Simulation summary

| formula | system | method | remark | Bader charge of Mo (ground state) [e] | Bader charge of Mo (with the core hole, counting its charge) [e] |
|---|---|---|---|---|---|
| clean Mo(110) surface | surface Mo atom (bonded to 10 Mo, and to P and Cl of the adsorbate; 0.1 Å above the adsorbate-free surface's top heavy atom) beside reacted PCl3 (split into P (on Mo) and 3 × Cl (on Mo)), adsorbed at a surface density of 0.89 × 10¹⁴ per cm² | r2SCAN on r2SCAN+rVV10 geometries | other products may be lower | 0.30 | -0.15 |